DFT results

compound, space group, case, method, remark, result
clean GaP (110) facet, -, "neutral C atom on P's site, 1.25 nm² cell", HSE06-D3(BJ)//r2SCAN+rVV10, r2SCAN+rVV10 missed its lab check; its electronic state is in doubt, "segregation energy from the 6th layer to the outermost layer, negative when segregation is favoured -0.46 eV; 6th-to-2nd-layer segregation energy, negative when segregation is favoured -0.22 eV; ΔE_seg(L6→L3), negative for favourable segregation 0.05 eV; layer-6-to-layer-4 segregation energy, negative values favour segregation -0.06 eV"
the reactant complex of the gas-phase protolysis Ta(OH)3I2 + H2O → Ta(OH)4I + HI, -, singlet, PBE0-D3(BJ)//ωB97X-D3(BJ), not checked against measurements, relative enthalpy ΔH at 298 K (isolated reactants taken as zero) -58.9 kJ mol⁻¹
atomic I adsorbed on Ru(0001) precovered with 3.1 Me-amd per nm², -, "1.59 nm² cell, Me-amd: N,N'-dimethylacetamidinate", rev-vdW-DF2, -, smallest bond length between I of the adsorbate and Ru of the surface 2.72 Å
"In-Ga-Zn oxide (amorphous, 1:3:6 metal atomic ratio)", -, "Zn atom (with a share of the trapped electrons; neighbours O at 1.98, 2.01 and 2.16 Å; nearest metal Zn at 2.55 Å; 1.67 Å from the defect) at an O vacancy (charge 0; the missing O was bonded to 1 In, 1 Ga and 2 Zn; nearest metals Zn at 1.6 Å, Zn at 1.7 Å, In at 2.2 Å, Ga at 2.4 Å and Zn at 2.8 Å)", LAK on r2SCAN geometries, such values missed their lab check; a learned potential made the glass, ⁶⁷Zn quadrupole coupling constant (C_Q) 21.9 MHz; asymmetry parameter of the nuclear quadrupole interaction 0.50
Si at the Σ9 (111)/(-1-15)[1-10] asymmetric tilt grain boundary in fcc Cu, -, one solute atom per 1.00 nm², r2SCAN, only its sign was checked against measurements, "change in ideal work of separation per segregant atom, Rice-Wang thermodynamic model, segregant at its most favourable site on either fracture surface (negative if embrittling) -0.22 eV; change in work of separation per unit area (solute at its most stable site on either fracture surface) -0.04 J/m^2"
GaAs, "F4̄3m, No. 216", "As-site O impurity at the Lomer edge dislocation with Ga core, Burgers vector 1/2⟨110⟩, line along ⟨110⟩, glide plane (001), core structure: 5/7 ring, one defect per 16.0 Å of line", HSE06 on r2SCAN geometries, not checked against measurements; the crystal between the cell's cores is strongly sheared, equilibrium charge state q at the dislocation core for EF = E_VBM + 47% of Eg 1 e; equilibrium charge state q in the bulk for EF = E_VBM + 47% of Eg 1 e; Fermi level above the bulk VBM at which the defect in the bulk changes between charge states +1 and -1 0.97 eV
a single W adatom on Mo(110) with Zn in a quarter of its top layer, -, -, transition-state theory on r2SCAN+rVV10, "not checked against measurements; the added element's arrangement is assumed; the prefactor is assumed, and may be tenfold off", Γex per path for adatom exchange with a surface atom at 25 °C 1e-08 s⁻¹; Γex per path for adatom exchange with a surface atom at 100 °C 0.00012 s⁻¹; Γex per path for adatom exchange with a surface atom at 250 °C 5.5 s⁻¹; Γex per path for adatom exchange with a surface atom at 400 °C 2100 s⁻¹
α-quartz SiO2, P3221, "As on Si's site next to Hf on Si's site, in its lowest form at each charge", HSE06, not checked against measurements, "lowest eigenvalue of the elastic dipole tensor in charge state +1, with the Fermi level at the VBM (positive for lattice expansion) -2.5 eV; intermediate principal double-force moment of the defect (elastic dipole, positive = expansive), charge +1, Fermi level at the top of the valence band 3.6 eV; highest principal component of the elastic dipole tensor, P_max (charge state +1, Fermi level at the valence band maximum, positive for expansion of the host) 9.0 eV"
alpha-Al2O3, R-3c, "Zr on Al's site next to Zr on Al's site, charge +1, spin 1/2, about D3 symmetry, nucleus: Zr with 6 O at 2.02 to 2.16 Å, part of the defect and with the most spin, mean of 2 alike", PBEsol on HSE06 geometries, not checked against measurements, quadrupolar coupling constant of ⁹¹Zr -16.3 MHz
wurtzite ZnO, P63mc, "Ag on Zn's site next to Mg on Zn's site, charge +1, spin 1, about C1 symmetry, nucleus: O with 3 Zn at 1.96 to 2.01 Å and 1 Ag at 2.08 Å, 2.08 Å from the atom with the most spin", HSE06, -, smallest-magnitude principal value of the ¹⁷O hyperfine tensor -1.66 MHz; intermediate-magnitude principal value of the ¹⁷O hyperfine tensor 4.96 MHz; ¹⁷O A-tensor eigenvalue of largest magnitude -42.1 MHz; core-polarization contribution to the ¹⁷O isotropic hyperfine coupling constant 15.3 MHz
diffusion of the pair of substitutional Si and a vacancy on Hf sites in bulk monoclinic HfO2, -, charge -4, HSE06, the same calculation in r2SCAN missed its lab check; no finite-size charge correction, migration energy 4.31 eV
ordered GeSe₀.₇₅S₀.₂₅, "P1̄, No. 2", "vanadium on the Ge site, an ordered alloy, on the 2i site with 1 S + 2 Se neighbours at a mean 2.53 Å", HSE06, this method missed its lab check, only stable charge state 0.00 e
"H atom transfer from adsorbed C₂H₄ to the Al-terminated Ni₂Al₃(101̄1) surface, leaving CH₂CH*", -, -, rev-vdW-DF2, this method missed its lab check, "forward barrier Ea,fwd, referenced to the adsorbed reactant 1.35 eV; transition-state energy referenced to the vapor-phase reactant -0.30 eV"
"In-Ga-Zn oxide (amorphous, 1:2:1 metal atomic ratio)", -, "Ga atom (bonded to 4 O; 2.70 Å from the defect) at interstitial H (charge +1; as a hydroxyl; nearest metals Ga at 2.4 Å, Ga at 2.5 Å, In at 2.6 Å, Ga at 2.7 Å and In at 3.0 Å)", r2SCAN, "not checked against measurements; a learned potential made the glass; without the cell's charged background, about 0.2 eV higher per unit of positive charge; with the core hole its sign may differ", "Ga 1s binding energy shift in the initial-state approximation, relative to the Ga mean in the pristine film 0.03 eV; initial-state contribution to the Ga 1s binding energy shift, referenced to the same atom with no defect present 0.10 eV"
amorphous GaZnO_x (Ga/Zn = 1/2), -, "O atom (bonded to 1 Ga and 3 Zn; 2.88 Å from the defect) at an O vacancy holding one H (charge -1; as H on metal; the missing O was bonded to 1 Ga and 3 Zn; nearest metals Ga at 1.8 Å, Zn at 2.1 Å, Zn at 2.2 Å, Zn at 2.8 Å and Zn at 3.2 Å)", HSE06 on r2SCAN geometries, "such values missed their lab check; a learned potential made the glass; metals trap two of the electrons, and in HSE06 such forms are almost never as stable as charge +1", ¹⁷O quadrupole coupling constant (C_Q) -2.55 MHz
interstitial Au in amorphous TiB₂, -, "relaxed from the largest voids, mean over sites", r2SCAN, not checked against measurements; a learned potential made the glass; the glass settled further at some sites, solution energy referenced to bulk Au 0.99 eV
interstitial H in amorphous In-W oxide (In:W = 14:1), -, "156-atom sample no. 2, Fermi level at the conduction band minimum, against ½H2", DD-PBE0, a learned potential made the glass; not checked against measurements, "site-minimum formation energy, charge +1 -0.85 eV; defect formation energy at the lowest-energy site (q = -1, only the hydride counted for q = -1) 0.35 eV"
amorphous GaZnO_x (Ga/Zn = 2/1), -, "O atom (bonded to 3 Ga; 3.81 Å from the defect) at interstitial H (charge -1; as H on metal; nearest metals Zn at 1.7 Å, Ga at 1.7 Å, Ga at 3.2 Å, Ga at 3.3 Å and Ga at 3.4 Å)", r2SCAN, "not checked against measurements; a learned potential made the glass; usually not the lowest form at this charge; includes a lasting rearrangement of the glass; without the cell's charged background, about 0.2 eV higher per unit of positive charge; with the core hole its sign may differ", "O 1s binding energy shift in the initial-state approximation, relative to the O mean in the pristine film 0.33 eV; initial-state contribution to the O 1s binding energy shift, referenced to the same atom with no defect present -0.04 eV"
interstitial H near the interface of pseudomorphic Ge on Si(001), -, "0.0 Å into the Si from interface 1, bonded to 1 Ge + 1 Si at charge +1, bonded to 1 Si at charge -1", HSE06, one site in one model; a metastable level; this method missed its lab check, +1/0 trap level above the germanium valence band edge 0.13 eV; (+1/0) charge transition level below the CBM of Ge 0.31 eV; +1/0 trap level above the silicon valence band edge 1.09 eV; (+1/0) charge transition level below the CBM of Si 0.03 eV
B1 MgO, -, "pair made of B on the Mg site and Na on the Mg site, charge -1, spin 1/2, about Cs symmetry, nucleus: Na with 6 O at 2.17 to 2.23 Å and 1 B at 2.56 Å, part of the defect, 2.56 Å from the atom with the most spin", r2SCAN on HSE06 geometries, the isotropic part lacks core polarization, isotropic hyperfine constant A_iso of ²³Na 9.90 MHz; ²³Na axial hyperfine parameter b (with A∥ = a + 2b) 0.55 MHz
4H-SiC, "P6₃mc, No. 186", "pair made of Cl on the C site and P on the C site, in its lowest form at each charge", DD-r2SCAN, not checked against measurements, "lowest eigenvalue of the elastic dipole tensor in charge state -1, with the Fermi level at the VBM (positive for lattice expansion) 35.8 eV; intermediate principal double-force moment of the defect (elastic dipole, positive = expansive), charge -1, Fermi level at the top of the valence band 37.9 eV; highest principal component of the elastic dipole tensor, P_max (charge state -1, Fermi level at the valence band maximum, positive for expansion of the host) 45.3 eV"
H abstraction from HCHO* forming HCO* and H* on Ir(111) functionalized with 3.1 acac per nm², -, "1.61 nm² cell, acac: acetylacetonate", optB88-vdW//rev-vdW-DF2, "the same calculation in rev-vdW-DF2 missed its lab check on clean surfaces' barriers; the layer has a lower arrangement that the search missed; the layer rearranges into a higher form than its reference, and a lower one may exist; the search may have missed a lower arrangement of the layer; the saddle is mainly another motion than the bond's breaking; the clean surface's cell may differ in width; the clean surface's value is doubtful", "coverage-induced shift of the transition-state energy from its clean-surface value, both relative to the gas phase 0.20 eV"
aqueous HF etch reaction that breaks the In-O bond of [In(OH)₃-OSi(OH)₃]⁻ (In-silicate model cluster), -, "3 further explicit waters, etchant at 1 mol/L, an alternative to the lowest path found, a path on which the metal first binds the new group", ωB97M-V/SMD//B3LYP-D4, "this method missed its lab check; the metal has fewer neighbors than in many solids, so may react far more easily than its film; the metal may hold too few waters; ωB97M-V's barriers on metals are below measured ones; forms with a further bridge, which can be much lower, were left out", "overall free-energy barrier ΔG‡ (25 °C, largest climb from the reactants or any earlier minimum) 35.8 kJ mol⁻¹"
monoclinic ZrO₂, -, "pair made of Cl on the O site and Hf on the Zr site, charge 0, spin 1/2, on the O site with 3 Zr at a mean 2.09 Å, about C1 symmetry, nucleus: Zr with 7 O at 2.06 to 2.29 Å, 5.58 Å from the atom with the most spin", r2SCAN on HSE06 geometries, "hardly checked against measurements for such a metal; much of the isotropic part may be the PAW potential's error; the isotropic part is numerically unsure by about 3 MHz; the orbital term is left out, and may be large; the isotropic part lacks core polarization; in a test radical the isotropic part was over 25% off the all-electron value", isotropic component of the ⁹¹Zr hyperfine tensor -5.05 MHz